compound; space group; case; functional; remark; result
orthorhombic ordered Zr₀.₂₅Ti₀.₇₅Si; #47; -; PET-MAD-S 1.6 (machine-learned potential); without LO-TO splitting; highest zone-center phonon frequency 387 cm⁻¹
trigonal MnPtS₂; #164; -; SevenNet-l3i5 (machine-learned potential); not the ground state; volume 17.5 Å³ per atom
orthorhombic GeSnO₃; #38; -; rSCAN; -; calculated band gap 1.50 eV
rhombohedral vanadium(III) chloride; #148; +1.5% (0001) biaxial strain; r²SCAN; not the ground state; net magnetic moment 0.00 μB per atom
InAlS3; Cm; -; B3LYP; -; calculated smallest direct gap 3.186 eV
Co4OsN4; P-43m; -; PBEsol; -; volume 9.9 Å³ per atom
monoclinic ordered Sn₀.₅Si₀.₅O₂; #5; -; RPBE; doubtful: it includes the strain energy of another functional's geometry; formation energy -1.86 eV per atom
AlInSeTe2; -; sheet, on the lattice of SbInSeTe2; PBEsol; doubtful; density of states within about 0.2 eV of the Fermi level 0.280 states/eV per atom
Al2PAs; R3m; -; PET-OMat-S (machine-learned potential); -; formation energy -0.55 eV per atom
monoclinic Pt₂NiZn; #12; -; LDA; -; formation energy -0.26 eV per atom
tetragonal Ba₂CoMoO₆; #123; -; MACE-MPA-0 (machine-learned potential); -; bulk modulus 96 GPa
rocksalt tin arsenide; -; -; PBE; -; bulk modulus 64 GPa
Li; Im-3m; -; rVV10; -; "density of states within about 0.2 eV of the Fermi level 0.479 states/eV per atom; mean Fermi velocity 8.339 10⁵ m/s"
BaAl2SnO6; R32; -; MACE-MPA-0 (machine-learned potential); without LO-TO splitting; highest zone-center phonon frequency 722 cm⁻¹
tetragonal CePd₂Si₂; #139; -; PBEsol; doubtful; "density of states within about 0.2 eV of the Fermi level 1.207 states/eV per atom; spin polarisation near the Fermi level 20.18 %"
trigonal GaIn₂AsSb₂; #156; -; PBE; -; "density 5.334 g/cm³; mean distance to the nearest neighbour 2.697 Å; lattice constant a 4.490 Å; lattice constant c 11.02 Å; mean distance from the In site to its 4 nearest neighbours 2.769 Å"